Calculated properties

- an As vacancy near the interface of Al2O3 on In0.5Ga0.5As(110), 9.1 Å into the In0.5Ga0.5As from interface 2, the lower (110) face of In0.5Ga0.5As against Al2O3, at a site bonded to 2 Ga + 2 In: HISS (remark: one site in one model; the defect moves or rebonds away from this site; the same calculation in HSE06 missed its lab check) U_eff (q = -2) -0.15 eV
- Ga_Al substitutional defect near the Al2O3/GaN(0001) interface, 4.8 Å deep in a-Al2O3 on Ga-face GaN (0001), interface 1, 4 O neighbours: DFT (r2SCAN) (remark: one site in one model; the same calculation in HSE06 missed its lab check) U_eff (q = -1) -0.73 eV
- interstitial O near the interface of SiO2 on the polar faces of 4H-SiC, 2.2 Å into the 4H-SiC from interface 2, the C face, (000-1), of 4H-SiC against SiO2, bonded to 3 Si at charge +2, bonded to 1 C + 2 Si at charge -2: hybrid DFT (HSE06) (remark: one site in one model; includes a wider rearrangement of the stack; involves a charge that breaks a bond of the interface's own; the defect moves or rebonds away from this site; its depth differs with its charge; this method missed its lab check) U_eff (q = +1) 0.76 eV, U_eff (q = 0) 1.31 eV
- single O vacancy near where noncrystalline Al2O3 meets the (001) face of SnO, layer: amorphous Al2O3, distance from interface 2: 0.8 Å, bonded atoms: 2 Al: HISS (remark: one site in one model; includes a wider rearrangement of the stack; not converged with the cell's size; a lower structure may be missing; the same calculation in HSE06 missed its lab check) U_eff (q = +1) -0.64 eV
- O vacancy near the interface of monoclinic ZrO2(001) on amorphous SiO2, site with 1 Si and 1 Zr neighbors in amorphous SiO2, 0.6 Å away from interface 2: TASK (remark: one site in one model; not converged with the cell's size; the same calculation in HSE06 missed its lab check) U_eff (q = +1) -1.22 eV
- N on O's site near the interface of amorphous Al2O3 on amorphous InGaZnO4, 2.7 Å into the amorphous InGaZnO4 from interface 2, at a site bonded to 1 Ga + 2 In + 1 Zn: DFT (r2SCAN) (remark: one site in one model; includes a wider rearrangement of the stack; the same calculation in HSE06 missed its lab check) U_eff (q = +1) 0.24 eV, U_eff (q = 0) -0.93 eV
- interstitial O near the interface of amorphous ZrO2 on amorphous Al2O3, 3.2 Å into the amorphous ZrO2 from interface 2, bonded to 2 O at charge +2, bonded to 3 Zr at charge -2: hybrid DFT (HSE06) (remark: one site in one model; its depth differs with its charge; this method missed its lab check) U_eff (q = +1) 0.11 eV
- Zn_Si near the interface of an a-SiO2 layer on a-InGaZnO4 (model #2), layer: amorphous SiO2, distance from interface 2: 1.9 Å, bonded atoms: 4 O: HISS (remark: one site in one model; includes a wider rearrangement of the stack; involves a charge at which the stack's own anions bond to each other; not converged with the cell's size; the same calculation in HSE06 missed its lab check) U_eff (q = -1) -0.61 eV